Computed values

## PtMgSc3P5 (space group R-3m)
r²SCAN+rVV10 results
calculated bandgap energy: 0.00 eV

## Re2MoIrCu2S8 (space group I-42m)
r2SCAN meta-GGA results
formation energy per atom: -0.60 eV/atom

## ZnY2GeO6 (space group I-42m)
r2SCAN meta-GGA results
formation energy per atom: -2.71 eV/atom

## V4PoTe3 (space group Pmm2)
HSE06 hybrid DFT results
calculated minimum direct energy gap: 1.15 eV

## Al2MgGeO6 (space group P2_1/c)
r2SCAN meta-GGA results
formation energy per atom: -2.81 eV/atom

## HgBeTe2 (space group P42/m)
r²SCAN+rVV10 results
magnetization M: 0.00 Bohr magnetons per atom

## FeCoRhSbAs4 (space group Cc)
r²SCAN+rVV10 results
magnetization M: 0.00 Bohr magnetons per atom

## B1 CrC, ISPIN = 1
r2SCAN meta-GGA results
atomic volume: 8.3 A^3/atom